First-principles data

gallium nitride, Mn(Ga)-V(N) complex, charge +2, spin 3/2, about Cs symmetry, nucleus: Ga with 3 N at 1.89 to 1.90 Å, 3.48 Å from the atom with the most spin, mean of 2 alike | HSE06 hybrid DFT (remark: may be spin-contaminated) | e²qQ/h for ⁶⁹Ga 82.9 MHz | η_Q 0.04 | Voronoi atomic spin population ρ -0.152 electrons | site-projected net spin of s character (PAW sphere) -0.005 electrons | PAW-sphere p spin population of the atom -0.038 electrons | atomic d spin population ρ_d (PAW sphere) -0.007 electrons